First-principles data

DFT (r2SCAN) run on PtAgAu4 (Cmmm) finished: average Bader charge of Pt = -0.19 e, average Bader charge of Ag = 0.33 e, average Bader charge of Au = -0.03 e
DFT (r2SCAN) run on tetragonal CaNiGa5 (P4/mmm) finished: average Bader charge of Ca = 1.23 e, average Bader charge of Ni = -0.58 e, average Bader charge of Ga = -0.13 e